Simulation summary

band alignment in G0W0 (on r²SCAN's bands) predicts that the (0001) surface plane of HO4SeY3 (R-3m) has an ionisation energy by G0W0 at the most stable face of 3.43 eV and an electron affinity by G0W0 of -0.50 eV.
band alignment in G0W0 (on r²SCAN's bands) predicts that the (0 0 1) surface plane of Br2Ca6O12 (P-1) has an ionisation energy by G0W0 at the most stable face of 7.12 eV and an electron affinity by G0W0 at the most stable face of 2.67 eV.
band alignment in G0W0 (on r²SCAN's bands) predicts that the (112) surface of Sm3AlO6 (P21/c) (remark: about 0.5 eV more on a face of like energy; 4f levels left out) has an ionisation energy by G0W0 at the most stable face of 7.24 eV and an electron affinity by G0W0 at the most stable face of 0.49 eV.
band alignment in G0W0 (on r²SCAN's bands) predicts that the (0001) surface plane of CaLi2S2 (P-3m1) has an ionisation energy by G0W0 at the most stable face of 5.79 eV and an electron affinity by G0W0 at the most stable face of 0.31 eV.
band alignment in G0W0 (on r²SCAN's bands) predicts that the (0 0 1) surface plane of H3Li2NTe (P2_1/c) has an ionisation energy by G0W0 at the most stable face of 3.73 eV and an electron affinity by G0W0 of -0.80 eV.
G₀W₀@r²SCAN, with the vacuum from r²SCAN predicts that the (11-20) surface plane of AlMg2O5Sc (R3m) has an ionisation energy by G0W0 at the most stable face of 7.31 eV and an electron affinity by G0W0 at the most stable face of 0.73 eV.
band alignment in G0W0 (on r²SCAN's bands) gives the (0 1 0) surface plane of Ba2O7Sr2 (Pmma) (remark: from the mean of two faces 1.0 eV apart; about 0.8 eV more on a face of like energy; a learned potential puts a cut that couldn't be used 0.12 J/m² lower; the crystal distorts in a learned potential) an ionisation energy by G0W0 at the most stable face of 5.16 eV and an electron affinity by G0W0 of -0.44 eV.
band alignment in G0W0 (on r²SCAN's bands) predicts that the (1 0 0) surface plane of BNaO4Si (I-4) (remark: a learned potential puts a cut that couldn't be used 0.12 J/m² lower) has an ionisation energy by G0W0 at the most stable face of 11.01 eV and an electron affinity by G0W0 at the most stable face of 1.34 eV.
band alignment in G0W0 (on r²SCAN's bands) predicts that the (0 1 0) surface plane of AlBa12Ga3O24Te2 (Cmmm) has an ionisation energy by G0W0 at the most stable face of 4.36 eV and an electron affinity by G0W0 of 0.05 eV.